{"formula": "interstitial H near the interface of amorphous Al2O3 on SnO(001)", "case": "4.9 Å into the amorphous Al2O3 from interface 2, bonded to 1 O at charge +1, bonded to 2 Al at charge -1", "xc": "TASK", "remark": "one site in one model; one charge is only metastable; its depth differs with its charge; the same calculation in HSE06 missed its lab check", "Et − Ev (+1/-1), SnO [eV]": -0.13, "Et − Ev (0/-1), SnO [eV]": -1.63}